According to r2SCAN+U+rVV10, NiCa2O3Br in #129 has a site-resolved magnetic moment (Ni) of 1.08 μB. At the r2SCAN level, VNi3SeS3 in #160 shows a site-resolved magnetic moment (Ni) of 0.76 μB, a site-resolved magnetic moment (Se) of 0.10 μB and a site-resolved magnetic moment (S) of 0.09 μB. At the r2SCAN level, IrRh5Fe6 in #71 shows a site-resolved magnetic moment (Ir) of 1.00 μB. According to r2SCAN, Np3CmO8 in #166 has a Cm local moment mCm of 6.42 μB. According to r2SCAN, Fe14MnV in #65 has a site-resolved magnetic moment (V) of -1.94 μB and a site-resolved magnetic moment (Mn) of 3.22 μB. According to r2SCAN, Rh2HfYb in #123 has a site-resolved magnetic moment (Yb) of 0.34 μB. At the r2SCAN level, CrMo4V5 in #123 shows a site-resolved magnetic moment (Cr) of 1.70 μB. According to r2SCAN, Ba2SrNbO6 in P21/c has a site-resolved magnetic moment (Nb) of -0.03 μB.